[DFT-HSE06] diamond (carbon), substitutional Tc, charge +1, spin 1, about Td symmetry, nucleus: Tc with 12 C at 1.84 to 2.58 Å, part of the defect and with the most spin (remark: not checked against measurements): quadrupole coupling eQVzz/h of ⁹⁹Tc = 0.00 MHz
[DD-PBE0 on HSE06 geometries] rutile titanium(IV) oxide, Tc replacing Ti, charge -2, spin 3/2, about Cs symmetry, nucleus: Tc with 6 O at 1.97 to 2.06 Å, part of the defect and with the most spin (remark: not checked against measurements; this charge is never the stable one): quadrupole coupling eQVzz/h of ⁹⁹Tc = -14.0 MHz
[PBEsol on HSE06 geometries] rutile tin(IV) oxide, Tc replacing Sn, charge +1, spin 1, about C2h symmetry, nucleus: Tc with 6 O at 1.94 to 1.99 Å, part of the defect and with the most spin (remark: not checked against measurements): quadrupole coupling eQVzz/h of ⁹⁹Tc = 45.7 MHz
[DFT-HSE06] tetragonal strontium titanium trioxide, Tc replacing Ti, charge -1, spin 1, about C2h symmetry, nucleus: Tc with 6 O at 1.98 to 2.02 Å, part of the defect and with the most spin (remark: not checked against measurements; some of the distortion may be the host's own): quadrupole coupling eQVzz/h of ⁹⁹Tc = -20.8 MHz, field-gradient asymmetry η = 0.13
[r2SCAN on HSE06 geometries] rutile germanium(IV) oxide (space group P4_2/mnm), Tc replacing Ge, charge +1, spin 1, about C2h symmetry, nucleus: Tc with 6 O at 1.91 to 1.94 Å, part of the defect and with the most spin (remark: not checked against measurements; the ground state is unsure): quadrupole coupling eQVzz/h of ⁹⁹Tc = 52.1 MHz